Computed values

(01-12) surface of α-AlF3 at its hexacoordinate site, reaction Al* + 3 F* + 2 H2O(g) → Al vacancy + AlF(OH)2(g) + 2 HF(g) at a top Al atom (originally bonded to 6 F), surface area of 1.92 nm² per cell / RPBE//r2SCAN+rVV10 (remark: r2SCAN+rVV10 missed its lab check on which materials etch) / overall reaction energy per atom removed 4.27 eV
OH/H-terminated Si0.5Ge0.5(100) (OH on Si and H on Ge of each dimer, alternating sides along the row), C atom (in C2H5; bonded to 3 H and C) of reacted ZnEt2 (split into C2H5Zn (on Ge and O) and C2H5 (on Si)), areal coverage of 0.82 per square nanometer / r2SCAN+rVV10 (remark: one random arrangement of the alloy; other products may be lower) / interatomic distance between bonded C and H atoms 1.09 Å / r(C-C) 1.53 Å / vertical distance above the highest heavy atom of the adsorbate-free surface 0.5 Å